DFT results

compound & symmetry & system & method & result \\
\hline
cubic Zn$_2$SiSe$_4$ & Fd-3m & - & DFT-PBEsol & calculated density 5.421 g/cm3; average nearest-neighbor distance 2.412 angstrom; a-axis lattice constant 10.52 angstrom; mean Zn-site bond distance (CN = 6) 2.594 angstrom \\
monoclinic AsS$_2$ & C2/m & - & HSE06+D3 & calculated density 3.699 g/cm3; average nearest-neighbor distance 2.155 angstrom; a-axis lattice constant 13.23 angstrom; unit cell dimension b 3.681 angstrom; cell parameter along the c axis 5.373 angstrom; conventional unit-cell parameter β 107.5 degrees \\
CoRu2Cu & P4/mmm & - & DFT-r2SCAN & calculated density 10.76 g/cm3; average nearest-neighbor distance 2.567 angstrom; a-axis lattice constant 2.612 angstrom; cell parameter along the c axis 7.346 angstrom; mean Ru-site bond distance (CN = 12) 2.607 angstrom \\
trigonal Pu$_2$O$_2$Te & P-3m1 & - & DFT-PBEsol & calculated density 11.31 g/cm3; average nearest-neighbor distance 2.454 angstrom; a-axis lattice constant 3.899 angstrom; cell parameter along the c axis 7.223 angstrom; mean Te-site bond distance (CN = 6) 3.140 angstrom \\
tetragonal NbPb$_2$ScO$_6$ & P4/mmm & - & DFT-r2SCAN & calculated density 7.982 g/cm3; average nearest-neighbor distance 2.145 angstrom; a-axis lattice constant 4.062 angstrom; cell parameter along the c axis 8.171 angstrom; mean Nb-site bond distance (CN = 6) 2.005 angstrom \\
rhombohedral PdPt$_2$Ca$_3$Sr & R-3m & R-3m configuration, 25% heteroatomic pairs & DFT-r2SCAN & calculated density 6.673 g/cm3; average nearest-neighbor distance 2.981 angstrom; a-axis lattice constant 5.008 angstrom; cell parameter along the c axis 48.41 angstrom \\
orthorhombic Pb$_4$Au$_3$CuEu$_2$ & C222 & - & DFT-PBEsol & calculated density 11.61 g/cm3; average nearest-neighbor distance 2.879 angstrom; a-axis lattice constant 6.687 angstrom; unit cell dimension b 11.42 angstrom; cell parameter along the c axis 6.692 angstrom; mean Pb-site bond distance (CN = 5) 2.783 angstrom \\
tetragonal LiPt$_4$Sc$_5$ & P4/mmm & - & DFT-r2SCAN & calculated density 9.183 g/cm3; average nearest-neighbor distance 2.849 angstrom; a-axis lattice constant 3.373 angstrom; cell parameter along the c axis 16.09 angstrom; mean Li-site bond distance (CN = 14) 3.150 angstrom \\
monoclinic TaIrO$_4$ & P2/c & - & DFT-r2SCAN & calculated density 10.85 g/cm3; average nearest-neighbor distance 1.969 angstrom; a-axis lattice constant 4.483 angstrom; unit cell dimension b 5.759 angstrom; cell parameter along the c axis 5.182 angstrom; conventional unit-cell parameter β 90.26 degrees \\
rhombohedral Ga$_3$InN$_2$As$_2$ & R3m & P = 12 GPa & DFT-r2SCAN & calculated density 6.787 g/cm3; average nearest-neighbor distance 2.111 angstrom; shortest center-to-vertex distance in the In coordination polyhedron 2.255 angstrom; longest In–neighbour distance in the first coordination sphere 2.255 angstrom; (V − V$_0$)/V$_0$ -14.22 % \\
Sr2CoGa2O6 & C2/m & - & DFT-r2SCAN & calculated density 5.119 g/cm3; average nearest-neighbor distance 1.931 angstrom; a-axis lattice constant 9.518 angstrom; unit cell dimension b 5.822 angstrom; cell parameter along the c axis 6.059 angstrom; conventional unit-cell parameter β 114.9 degrees \\
In5NPSb3 & Cm & - & DFT-r2SCAN & calculated density 5.772 g/cm3; average nearest-neighbor distance 2.519 angstrom; a-axis lattice constant 22.78 angstrom; unit cell dimension b 4.297 angstrom; cell parameter along the c axis 5.995 angstrom; conventional unit-cell parameter β 105.1 degrees \\
tetragonal In$_5$CuCo$_4$ & P4/mmm & - & DFT-PBEsol & calculated density 9.739 g/cm3; average nearest-neighbor distance 2.676 angstrom; a-axis lattice constant 3.086 angstrom; cell parameter along the c axis 15.64 angstrom; average first-shell bond length around the In site 2.765 angstrom \\
tetragonal HfAlAgSe$_4$ & I-4 & - & DFT-HSE06 & calculated density 5.252 g/cm3; average nearest-neighbor distance 2.451 angstrom; a-axis lattice constant 6.032 angstrom; cell parameter along the c axis 10.94 angstrom; mean Hf-site bond distance (CN = 4) 2.516 angstrom \\
SnGeSe2 & P4/mmm & - & DFT-r2SCAN & calculated density 5.841 g/cm3; average nearest-neighbor distance 2.916 angstrom; a-axis lattice constant 4.126 angstrom; cell parameter along the c axis 5.832 angstrom; mean Se-site bond distance (CN = 6) 2.917 angstrom \\
triclinic Al$_2$Ga$_2$BAs$_5$ & P1 & P1 configuration, 63% heteroatomic pairs & DFT-HSE06 & calculated density 4.623 g/cm3; average nearest-neighbor distance 2.308 angstrom; a-axis lattice constant 6.718 angstrom; unit cell dimension b 7.732 angstrom; cell parameter along the c axis 8.770 angstrom \\